Computed values

| Compound | Space group | Theory | Remark | net magnetization [Bohr magnetons per atom] |
|---|---|---|---|---|
| cubic sulfate of potash magnesia | P2_13 | r2SCAN | - | 0.00 |
| hexagonal Ni7Lu3B2 | P6_3/mmc | r2SCAN | - | 0.00 |
| tetragonal W2Ta7La | P4/nmm | r2SCAN | - | 0.00 |
| BaSrP2O7 | Cmc21 | r2SCAN+rVV10 | - | 0.00 |
| tetragonal IrLaGe3 | I4mm | r2SCAN+rVV10 | - | 0.00 |
| cubic In3Rh3Ge4 | Im-3m | r2SCAN | - | 0.00 |
| tetragonal CeBaN2 | P4/nmm | BEEF-vdW | - | 0.00 |
| monoclinic Cs2S2O3·H2O | C2/m | r2SCAN+rVV10 | - | 0.00 |
| Pb3Mg4TiO12 | Pbca | r2SCAN+rVV10 | - | 0.00 |
| rorisite (calcium chlorofluoride) | P4/nmm | r2SCAN+rVV10 | - | 0.00 |
| monoclinic Pb2CaO5 | C2/c | r2SCAN+rVV10 | - | 0.00 |
| orthorhombic Ga7Fe13Mn5Ge3 | Pmm2 | r2SCAN | - | 1.72 |
| ZrPdGe | Pnma | r2SCAN+rVV10 | - | 0.00 |
| hexagonal Rh6EuSb4 | P-6m2 | r2SCAN | the magnetic order is undecided | 0.00 |
| rhombohedral SbTe3 | R-3m | r2SCAN+rVV10 | - | 0.00 |
| tetragonal Co4ScB4 | I4_1/acd | r2SCAN | - | 0.31 |
| monoclinic Hf3K2Se6 | C2/m | PBE | - | 0.00 |
| trigonal Ca3CN2S2 | P-3m1 | r2SCAN | - | 0.00 |
| cubic Cs2Mg2S3O12 | P2_13 | r2SCAN+rVV10 | - | 0.00 |
| BaB2O4 | I422 | r2SCAN | - | 0.00 |
| cubic SnIrMg | F-43m | r2SCAN | - | 0.00 |
| orthorhombic Rb2B9C2N7 | Cmcm | r2SCAN | - | 0.00 |
| Sr2ZnBeF8 | I-4 | r2SCAN+rVV10 | - | 0.00 |
| CsBePSe4 | I-4 | r2SCAN+rVV10 | - | 0.00 |
| trigonal CuYSe2 | P3m1 | r2SCAN | - | 0.00 |
| orthorhombic GaNb3N | Cmcm | r2SCAN | - | 0.00 |
| tetragonal PdSi39 | I-4 | r2SCAN | - | 0.00 |
| orthorhombic CdAg5Pd | Imm2 | r2SCAN | - | 0.00 |
| zinc-blende beryllium polonide | F-43m | HSE06 | - | 0.00 |
| BaPbHf2O6 | Amm2 | r2SCAN | - | 0.00 |
| Ti2NiSn | P-4m2 | r2SCAN | the magnetic order is undecided | 0.10 |
| TlPO3 | P21/c | r2SCAN | - | 0.00 |